First-principles data

HSE06 gives P on Ga's site in zinc-blende GaAs (space group F-43m) (in its lowest form at each charge) (remark: the same atoms are lower as another defect) a transition level above valence band (+1/0) of 0.91 eV, a pressure coefficient of the transition level's height above the valence band (+1/0) of -23 meV/GPa and a pressure coefficient of the transition level's depth below the conduction band (+1/0) of 140 meV/GPa. HSE06 predicts that a native O interstitial in alpha-quartz SiO2 (net spin 0 μB at charge 0 and 1 μB at charge -1) has a transition level above valence band (0/-1) of 4.14 eV and a transition level below conduction band (0/-1) of 3.68 eV.